{"compound": "Sc2TiP3 (scandium titanium phosphide)", "space_group": "P-3m1", "method": "DFT (PBEsol)", "density of states within about 0.2 eV of the Fermi level [states/eV per atom]": 0.363}
{"compound": "In2Cu3SnSb3 (indium copper tin antimonide)", "space_group": "Cm", "method": "vdW-DF-cx", "density of states within about 0.2 eV of the Fermi level [states/eV per atom]": 0.458}
{"compound": "V-Nb compound V5Nb3", "space_group": "P4/mmm", "system": "on the lattice of V5Mo3", "method": "DFT-LDA", "density of states within about 0.2 eV of the Fermi level [states/eV per atom]": 1.534}
{"compound": "Ta-Co compound Ta2Co", "space_group": "I4/mcm", "system": "-2% biaxial strain in the (110) plane", "method": "DFT (PBEsol)", "remark": "doubtful: the average over energy may be far from the value at the Fermi level itself, and can even change the other way", "density of states within about 0.2 eV of the Fermi level [states/eV per atom]": 0.816}
{"compound": "Rh-Ag compound Rh5Ag", "space_group": "Cmmm", "method": "r²SCAN+rVV10", "density of states within about 0.2 eV of the Fermi level [states/eV per atom]": 1.642}
{"compound": "Fe-Pd compound Fe5Pd", "space_group": "P-3m1", "method": "HSE06 hybrid DFT", "density of states within about 0.2 eV of the Fermi level [states/eV per atom]": 0.366, "spin polarisation near the Fermi level [%]": -42.34, "largest spin moment on one atom [μB]": 3.250}
{"compound": "Co2Ga2Ge (cobalt gallium germanide)", "space_group": "P-3m1", "method": "N12", "density of states within about 0.2 eV of the Fermi level [states/eV per atom]": 0.638}
{"compound": "HgIrF6 (mercury iridium fluoride)", "space_group": "R-3", "method": "DFT-LDA", "density of states within about 0.2 eV of the Fermi level [states/eV per atom]": 0.813, "spin polarisation near the Fermi level [%]": -66.50}
{"compound": "Fe-Ir compound Fe5Ir", "space_group": "Cmmm", "system": "at 7.5 GPa", "method": "r²SCAN-L", "density of states within about 0.2 eV of the Fermi level [states/eV per atom]": 0.746, "spin polarisation near the Fermi level [%]": 25.78, "largest spin moment on one atom [μB]": 2.579}
{"compound": "HfTaSe4 (hafnium tantalum selenide)", "space_group": "P-3m1", "system": "+0.5% biaxial strain in the (0001) plane", "method": "r²SCAN+D3(BJ)", "density of states within about 0.2 eV of the Fermi level [states/eV per atom]": 0.394, "energy relative to the unstrained cell [meV/atom]": 0.483, "mean in-plane stress, positive in tension [GPa]": 0.771}
{"compound": "In2AsP", "space_group": "P4/mmm", "system": "+2.25% shear strain between [001] and [110]", "method": "HSE06 hybrid DFT", "density of states within about 0.2 eV of the Fermi level [states/eV per atom]": 0.427, "mean Fermi velocity [10⁵ m/s]": 7.796}
{"compound": "chromium monosulfide (CrS)", "space_group": "P6_3/mmc", "lab value": "CrS (monoclinic, C2/c): ordered moment 3.4 μB (for Cr, neutron diffraction)", "method": "WC", "remark": "not the ground state", "density of states within about 0.2 eV of the Fermi level [states/eV per atom]": 0.730, "mean Fermi velocity [10⁵ m/s]": 3.155, "spin polarisation near the Fermi level [%]": -1.74, "largest spin moment on one atom [μB]": 2.163}